DFT results

[HSE06+D3(BJ)] Mg4SeTe3 (P3m1): calculated band gap = 2.85 eV
[GW (G₀W₀@PBE)] zinc-blende aluminium phosphide (F-43m, cubic), biaxially strained by -0.8% in the (001) plane: calculated band gap = 2.28 eV [experimental value: unstrained AlP (cubic, F-43m): band gap 2.42 eV]
[DFT-LDA] V3S4 (C2/m): calculated band gap = 0.00 eV
[PBE+D3(BJ)] TlAlPAs (R3m): calculated band gap = 0.00 eV
[optB86b-vdW] O9Pb3TiZr2 (Pm, monoclinic), (001) in-plane biaxial strain of +2%, no out-of-plane cell relaxation: calculated band gap = 2.48 eV
[GFN1-xTB (tight binding)] ordered Sn0.125Si0.875C (R3m, rhombohedral): calculated band gap = 1.83 eV
[LAK] LiP2YZn (Pmmm, orthorhombic): calculated band gap = 0.00 eV
[r²SCAN] MnZn (Pm-3m, cubic), biaxially strained by +2% in the (110) plane: calculated band gap = 0.00 eV